compound & case & functional & remark & IP [eV] \\
\hline
CoC$_{4}$N$_{2}$H$_{4}$Cl$_{2}$ & neutral C vacancy (VC) in a sheet, periodic cell with 26 atoms & PBEsol & doubtful & 4.96 \\